Formula; System; Functional; Remark; Stable charge across the gap of Si [e]
missing Si atom near the interface of SiO2 with Si(001) (model 3); 0.5 Å into the Si from interface 1, at a site bonded to 4 Si; r²SCAN; "one site in one model; shallow levels aren't counted; includes a wider rearrangement of the stack"; 0.00
Si dangling bond (Si_3≡Si•) with added O near the HfO2/Si(001) interface; depth 0.7 Å in the Si, lower (001) face against HfO2, interface 2; HISS; "one site in one model; shallow levels aren't counted; a lower structure may be missing; the passivant also bonds to other atoms"; -1